{"formula": "orthorhombic BN", "sg": "Fmm2, no. 42", "case": "freestanding sheet, 1L", "xc": "rev-vdW-DF2", "mean distance to the nearest neighbour [Å]": 1.450, "height between the outermost atoms [Å]": 0.000, "lattice constant a [Å]": 2.511}
{"formula": "monoclinic TiZrO4", "sg": "C2, no. 5", "case": "(100)-oriented surface, film thickness 4.9 Å", "xc": "GGA-PBEsol", "mean distance to the nearest neighbour [Å]": 1.871, "distance between the film's outermost nuclei [Å]": 4.082, "shortest distance between two atoms [Å]": 1.795}